Calculated properties

| Formula | Symmetry | Method | Shear modulus μ [GPa] | Young's modulus E [GPa] |
|---|---|---|---|---|
| Hf2ZrN4 | Pnma | DFT-r2SCAN | 129 | 327 |
| MgIn2S4 | Fd-3m | r2SCAN+rVV10 | 27 | 73 |
| Hf4Fe2In5 | P2/m | DFT-r2SCAN | 60 | 149 |
| MgScAlO4 | R3m | r2SCAN+rVV10 | 81 | 211 |
| Sr4Pt3Ag | Pmm2 | DFT-r2SCAN | 23 | 61 |
| AgGaTe2 | Ibam | r2SCAN+rVV10 | 16 | 41 |
| AlTi2V2N3 | P63/mmc | DFT-PBEsol | 151 | 372 |
| α-CdP2 | - | r2SCAN+rVV10 | 30 | 77 |
| Sb8Te3 | R-3m | r2SCAN+D4 | 22 | 55 |
| Y4ZnS3 | I4/mmm | DFT-r2SCAN | 52 | 130 |
| MgHf3N4 | Pm-3m | DFT-r2SCAN | 191 | 460 |
| Tb2Fe12P7 | Pm | DFT-r2SCAN | 80 | 197 |